Simulation summary

Compound  Symmetry  Case  observed  Method  Remark  Result
Ag1 Pd1  Pmmn  same cell size and shape as AuAg  -  r2SCAN-L  -  density of states within about 0.2 eV of the Fermi energy 0.591 states/eV per atom; average vF 3.810 10⁵ m/s
BaCu2P2  I4/mmm  -  -  HSE06  -  density of states within about 0.2 eV of the Fermi energy 0.384 states/eV per atom
Au1 Hf1 Ni4  F-43m  -  -  LDA  -  density of states within about 0.2 eV of the Fermi energy 0.609 states/eV per atom
SmIr2Si2  I4/mmm  -  -  r²SCAN  -  density of states within about 0.2 eV of the Fermi energy 1.072 states/eV per atom; DOS spin polarization near EF 71.40 %; largest on-site spin moment 5.535 Bohr magnetons
D022 TaPt3  I4/mmm  -  -  BEEF-vdW  -  density of states within about 0.2 eV of the Fermi energy 0.397 states/eV per atom; average vF 5.094 10⁵ m/s
Ge1 P1 Pd5  P4/mmm  -  -  r²SCAN  -  density of states within about 0.2 eV of the Fermi energy 0.432 states/eV per atom
Ag1 Cu1 Zr4  P4/mmm  -  -  WC  -  density of states within about 0.2 eV of the Fermi energy 0.688 states/eV per atom
Mo3Cu2Al3  P3m1  -  -  PBEsol  -  density of states within about 0.2 eV of the Fermi energy 0.637 states/eV per atom; GH 55.44 GPa; Hill Young's modulus EH 148.2 GPa; single-crystal elastic constant C11 236.4 GPa; single-crystal elastic constant C12 157.1 GPa; single-crystal elastic constant C13 69.97 GPa
MAX-phase Nb2GaC  -  +2.4% (11-20) biaxial strain  -  r²SCAN  -  density of states within about 0.2 eV of the Fermi energy 0.438 states/eV per atom; E_strained − E_unstrained 17.82 meV/atom; ⟨σ∥⟩ (tension positive) 8.009 GPa
Ag1 Ca1 Si3  I4mm  -  -  LDA  -  density of states within about 0.2 eV of the Fermi energy 0.223 states/eV per atom
TaV2MoP4  Pmm2  -  -  HSE06  -  density of states within about 0.2 eV of the Fermi energy 0.349 states/eV per atom
Au4 Hf1 Sc1  P4/mmm  -  -  r²SCAN  -  density of states within about 0.2 eV of the Fermi energy 0.237 states/eV per atom; polarization-averaged intraband plasma energy 3.592 eV; basal-plane Drude plasma energy ħω_p 4.273 eV; c-axis Drude plasma frequency 1.484 eV; ρ0λ averaged over transport directions 25.39 10⁻¹⁶ Ω m²; basal-plane ρλ 17.98 10⁻¹⁶ Ω m²
AlB2-type ScB2  P6/mmm  +1.5% uniaxial strain along [0001]  -  rVV10  -  density of states within about 0.2 eV of the Fermi energy 0.323 states/eV per atom; average vF 5.833 10⁵ m/s; E_strained − E_unstrained 2.423 meV/atom; σ_uniaxial (tensile > 0) 5.117 GPa
In2 Na1 Rb1 Si2  P4mm  -  -  r2SCAN+SOC  -  density of states within about 0.2 eV of the Fermi energy 0.158 states/eV per atom
Pd1 Y1  Cmcm  -  -  WC  -  density of states within about 0.2 eV of the Fermi energy 0.680 states/eV per atom; average vF 4.746 10⁵ m/s
Sb1 Sc2 Se1  R3m  -  -  PBEsol+SOC  -  density of states within about 0.2 eV of the Fermi energy 0.673 states/eV per atom; average vF 2.843 10⁵ m/s
B4 Ir2 Ta1  Immm  same cell size and shape as TaCo2B4  -  PBEsol  -  density of states within about 0.2 eV of the Fermi energy 0.157 states/eV per atom
FeSi-type MnSi  -  +2.25% (001) biaxial strain  unstrained MnSi (cubic B20, P213): ordered moment 0.4 μB (for Mn, helimagnetic ordered state)  HSE06  -  density of states within about 0.2 eV of the Fermi energy 0.369 states/eV per atom; DOS spin polarization near EF -26.67 %; largest on-site spin moment 3.185 Bohr magnetons
Pt5Cu  P4/mmm  on the lattice of Au5Cu  -  r²SCAN  -  density of states within about 0.2 eV of the Fermi energy 1.578 states/eV per atom; polarization-averaged intraband plasma energy 5.477 eV; basal-plane Drude plasma energy ħω_p 5.813 eV; c-axis Drude plasma frequency 4.732 eV; ρ0λ averaged over transport directions 7.398 10⁻¹⁶ Ω m²; basal-plane ρλ 6.122 10⁻¹⁶ Ω m²
Ru3 Sc2 Si3 Zr1  Amm2  -  -  r²SCAN  -  density of states within about 0.2 eV of the Fermi energy 0.339 states/eV per atom
L12 VPt3  -  uniaxial [111] strain of -2%  unstrained VPt3 (phase not stated): ordered moment 1 μB (for V, 1.7 K, atomically ordered)  HSE06  -  density of states within about 0.2 eV of the Fermi energy 0.463 states/eV per atom; DOS spin polarization near EF 48.54 %; largest on-site spin moment 1.919 Bohr magnetons; E_strained − E_unstrained 6.213 meV/atom; σ_uniaxial (tensile > 0) -7.272 GPa
V3Mo5  P4/mmm  at 8 GPa  -  r²SCAN  doubtful: the average over energy may be far from the value at the Fermi level itself, and can even change the other way  density of states within about 0.2 eV of the Fermi energy 0.528 states/eV per atom
Si2 Te1  Cmcm  -  -  rVV10  -  density of states within about 0.2 eV of the Fermi energy 0.180 states/eV per atom
Hf2WRu  P4/mmm  -  -  HSE06  -  density of states within about 0.2 eV of the Fermi energy 0.631 states/eV per atom; average vF 6.212 10⁵ m/s
Ba2 Ga2 Sr1 Zn2  R-3m  -  -  optB88-vdW  -  density of states within about 0.2 eV of the Fermi energy 0.850 states/eV per atom
As2 Ba1 Cu1  Cmcm  same cell size and shape as BaPdAs2  -  LDA  -  density of states within about 0.2 eV of the Fermi energy 0.348 states/eV per atom
N1 Y3 Zn1  Pmmm  -  -  r2SCAN+SOC  -  density of states within about 0.2 eV of the Fermi energy 0.629 states/eV per atom
Cu1 O2 Pd1  C2/m  -  -  SG4  -  density of states within about 0.2 eV of the Fermi energy 0.169 states/eV per atom
C1 In1 Ni1 Rh2  P4/mmm  -  -  vdW-DF-cx  -  density of states within about 0.2 eV of the Fermi energy 0.692 states/eV per atom
Al3 Cu1 Pt4  P4/mmm  -  -  optB86b-vdW  -  density of states within about 0.2 eV of the Fermi energy 0.265 states/eV per atom
N2 Ta1 Zr1  P-3m1  -  -  LDA+SOC  -  density of states within about 0.2 eV of the Fermi energy 0.413 states/eV per atom; average vF 4.840 10⁵ m/s
Pt1 Ru1  I4_1/amd  -  -  HSE12s+SOC  -  density of states within about 0.2 eV of the Fermi energy 0.763 states/eV per atom; average vF 5.278 10⁵ m/s